Calculated properties

K2V3Br8 (space group C2/m) was studied in r²SCAN+U+rVV10, where its effective density of valence states at 300 K equals 7.8e+20 per cm³, its distance to the next valence band of its spin equals 0.03 eV and its distance to the valence top of the other spin equals 0.14 eV. Within r²SCAN, YGaSn₂ (space group I4/mmm, #139) is found to have a unscreened plasma energy of free electrons of 5.52 eV, a least unscreened plasma energy over polarisations of 4.69 eV, a lowest plasmon of 13.88 eV, a plasmonic quality −ε1/ε2 at 633 nm of 0.23, a sunlight absorbed by an opaque piece of 29 % and a daylight through a 10 nm film of 10 %. NdSe₂ (space group P4/nmm, #129) was studied in r²SCAN, where its plasma frequency equals 5.14 eV, its rms Fermi velocity equals 13.1 ×10⁵ m/s, its resistivity times mean free path equals 24.5 ×10⁻¹⁶ Ω m², its lowest plasma frequency equals 0.29 eV, its highest plasma frequency equals 6.29 eV and its resistivity times mean free path along best axis equals 16.4 ×10⁻¹⁶ Ω m². Within r²SCAN+rVV10, TiS₂ (space group P6₃mc, #186) is found to have a distance to the next valence band of 0.00 eV. Within r²SCAN, Fe₈Cu (space group I4/mmm, #139) is found to have a nearest neighbours (Fe–Fe) of 2.46 Å and a nearest neighbours (Fe–Cu) of 2.50 Å. Within r²SCAN+rVV10, Rb4Tl2S5 (space group P-1) is found to have an electrons per atom (filled shells, Rb 4p) of 6.0, a band centre from the valence band top (filled shells, Rb 4p) of -10.32 eV, an electrons per atom (filled shells, Tl 6s) of 1.2, a band centre from the valence band top (filled shells, Tl 6s) of -6.18 eV, an electrons per atom (filled shells, Tl 6p) of 1.6 and an electrons per atom (filled shells, S 3p) of 4.9. Within r²SCAN+rVV10, SnGe₂F₈ (space group C2/m, #12) is found to have a formation energy of -2.43 eV/atom. Ca₃Mn₂Si₄O₁₄ (space group C2/c, #15) was studied in r²SCAN+U, where its net magnetic moment equals 0.35 μB/atom. ScTiAs2 (space group R-3m) was studied in r²SCAN, where its mean Bader charge (Sc) equals 1.63 e, its mean Bader charge (Ti) equals 1.51 e and its mean Bader charge (As) equals -1.57 e. Ba5Sr4 (space group I4/mmm) was studied in r²SCAN, where its net magnetic moment equals 0.08 μB/atom. C₁₃H₁₄CdCl₂N₂ (space group P2/c, #13) was studied in r²SCAN+rVV10, where its elastic constant (C11) equals 45.0 GPa, its elastic constant (C12) equals 26.3 GPa, its elastic constant (C13) equals 8.4 GPa, its elastic constant (C22) equals 34.7 GPa, its elastic constant (C23) equals 11.2 GPa and its elastic constant (C33) equals 19.8 GPa. Na₂CaMoF₈ (space group Pmmm, #47) was studied in HSE, where its sizes of the largest moments within atomic spheres (Mo) equals 1.20 μB. Within r²SCAN+rVV10 shifted to the HSE06 gap, CuAsO₂ (space group P-1, #2) is found to have a calculated onset above band gap of 0.82 eV, an onset of direct absorption at 10 per μm of 3.36 eV, a direct absorption at 589 nm of 0.00 per μm and an efficiency of an ideal solar cell 0.5 μm thick by direct absorption of 5.0 %. Within r²SCAN, K₂NiIO₆ (space group C2/m, #12) is found to have a quadrupole coupling size (Ni) of 25.2 MHz, a highest NQR line (Ni) of 12.8 MHz, a field gradient Vzz (I) of -10.3 ×10²¹ V/m², a field gradient's asymmetry (I) of 0.04, a quadrupole coupling size (I) of 172 MHz and a highest NQR line (I) of 51.4 MHz. Na₂Pa₂Te₅ (space group Cmce, #64) was studied in r²SCAN+rVV10, where its nearest neighbours (Pa–Te) equals 3.12 Å and its nearest neighbours (Na–Te) equals 3.15 Å. Sc2HfP (space group Cmcm) was studied in r²SCAN, where its field gradient Vzz (Sc) equals 0.67 ×10²¹ V/m², its field gradient's asymmetry (Sc) equals 0.50, its quadrupole coupling size (Sc) equals 3.55 MHz, its highest NQR line (Sc) equals 0.741 MHz, its field gradient Vzz (Hf) equals -20.2 ×10²¹ V/m² and its field gradient's asymmetry (Hf) equals 0.38.